First-principles data

Q: What does LDA give for a 2D slab of Bi2Sb2SeSTe4 (remark: doubtful: it includes the strain energy of another functional's geometry)?
A: The mixing enthalpy ΔH_mix with respect to BiSbSeTe2 and BiSbSTe2 in the same 2D structure is 2.378 meV/atom.